Calculated properties

Within r²SCAN+rVV10, a surface Ti atom (bonded to 5 N, and to Al of the adsorbate; 0.1 Å below the adsorbate-free surface's top heavy atom) beside the adsorbed product of the step AlCl3 → AlCl2* + Cl* on clean (100)-oriented TiN surface (coverage 0.86 per nm²) (remark: the product may have lower forms) is found to have a distance from Ti to its nearest bonded N neighbour of 2.00 angstrom, a max. Ti-N bond distance of 2.26 angstrom and a distance from surface Ti to the bonded Al atom of the adsorbate of 2.55 angstrom.